Calculated properties

## dissociative ionization of gaseous GeH₂(AsH₃) into GeH(AsH₃) + H⁺ + 2 e⁻ by electron impact
PBE0-D3(BJ)//ωB97X-D3(BJ) results
remark: not checked against measurements
thermochemical reaction threshold ΔE(0 K): 16.46 eV

## gas-phase reaction e + WI → W⁺ + I + 2e
r²SCAN-D4//ωB97X-D3(BJ) results
remark: not checked against measurements; includes a large, rough spin-orbit shift
thermochemical reaction threshold ΔE(0 K): 10.83 eV

## gas-phase dissociative electron attachment e⁻ + Si(OMe)2(OtBu) → Si(OMe)(OtBu) + OCH3⁻
ωB97M-V//ωB97X-D3(BJ) results
remark: not checked against measurements
thermochemical reaction threshold ΔE(0 K): 1.18 eV

## gas-phase DEA reaction HfF₂Cl₂ + e⁻ → HfF₂Cl + Cl⁻
PBE0-D3(BJ)//ωB97X-D3(BJ) results
remark: not checked against measurements
thermochemical reaction threshold ΔE(0 K): 1.69 eV

## gas-phase electron-impact dissociative ionization e + WF₃(OH) → WF₃⁺ + OH + 2e
r²SCAN-D4//ωB97X-D3(BJ) results
remark: not checked against measurements; a ground state's spin is unsure
thermochemical reaction threshold ΔE(0 K): 12.88 eV

## gas-phase dissociative ionization e⁻ + nBuOH → CH2CH2OH + C2H5⁺ + 2 e⁻, parent molecule: 1-butanol
CCSD(T)//ωB97X-D3(BJ) results
thermochemical reaction threshold ΔE(0 K): 11.84 eV

## gas-phase DEA reaction Zr(SiH₃)Cl₃ + e⁻ → Zr(SiH₃)Cl₂ + Cl⁻
B2GP-PLYP-D3(BJ)//ωB97X-D3(BJ) results
remark: not checked against measurements
thermochemical reaction threshold ΔE(0 K): 1.68 eV

## dissociative ionization of gaseous SeHF into SeH + F⁺ + 2 e⁻ by electron impact
B2GP-PLYP-D3(BJ)//ωB97X-D3(BJ) results
remark: not checked against measurements
thermochemical reaction threshold ΔE(0 K): 20.56 eV

## gas-phase electron-impact dissociative ionization e + GaF₂Cl → GaFCl⁺ + F + 2e
CCSD(T)//ωB97X-D3(BJ) results
remark: not checked against measurements
thermochemical reaction threshold ΔE(0 K): 13.89 eV

## gas-phase ion-pair formation e⁻ + V(O)Me2 → VMe2⁺ (rearranged) + O⁻ + e⁻
r²SCAN-D4//ωB97X-D3(BJ) results
remark: not checked against measurements
thermochemical reaction threshold ΔE(0 K): 12.07 eV

## gas-phase electron-impact dissociative ionization e + MoO₃ → MoO₂⁺ + O + 2e
B2GP-PLYP-D3(BJ)//ωB97X-D3(BJ) results
remark: not checked against measurements; spin-contaminated
thermochemical reaction threshold ΔE(0 K): 14.73 eV

## gas-phase dissociative ionization e⁻ + Sn(NHMe)(NEtMe) → Sn(NEtMe)⁺ + NHMe + 2 e⁻
r²SCAN-D4//ωB97X-D3(BJ) results
remark: not checked against measurements
thermochemical reaction threshold ΔE(0 K): 8.87 eV

## the gas-phase dissociative ionization e⁻ + SnMe4 → SnMe3⁺ + CH3 + 2 e⁻
PBE0-D3(BJ)//ωB97X-D3(BJ) results
remark: not checked against measurements
thermochemical reaction threshold ΔE(0 K): 9.19 eV

## gas-phase NO⁺ formation via e⁻ + Ir(CO)₃(NO) → Ir(CO)₃ + NO⁺ + 2e⁻
ωB97M-V//ωB97X-D3(BJ) results
remark: not checked against measurements; far from the other functionals
thermochemical reaction threshold ΔE(0 K): 11.08 eV

## gas-phase dissociative electron attachment e⁻ + Al(iPr)Cl2 → Al(iPr)Cl⁻ + Cl
ωB97M-V//ωB97X-D3(BJ) results
remark: not checked against measurements
thermochemical reaction threshold ΔE(0 K): 3.50 eV

## gas-phase dissociative ionization e⁻ + TiEtCl3 → TiCl3⁺ + C2H5 + 2 e⁻
r²SCAN-D4//ωB97X-D3(BJ) results
remark: not checked against measurements
thermochemical reaction threshold ΔE(0 K): 10.83 eV